DFT results

gaseous Fe(CO)(NO), name: carbonyl(nitrosyl)iron; ωB97M-V//ωB97X-D3(BJ) (remark: spin-contaminated; a ground state's spin is unsure); change in the cation's energy on relaxing from the neutral's geometry -0.41 eV
gaseous RhCl, name: rhodium monochloride; ωB97M-V//ωB97X-D3(BJ); change in the cation's energy on relaxing from the neutral's geometry -0.19 eV
gaseous PtCl2(CO), name: carbonyldichloroplatinum; ωB97M-V//ωB97X-D3(BJ); change in the cation's energy on relaxing from the neutral's geometry -0.17 eV; change in the anion's energy on relaxing from the neutral's geometry -0.65 eV
gaseous As(NMe2), name: (dimethylamido)arsenic; ωB97M-V//ωB97X-D3(BJ) (remark: a ground state's spin is unsure); change in the cation's energy on relaxing from the neutral's geometry -0.26 eV; change in the anion's energy on relaxing from the neutral's geometry -0.07 eV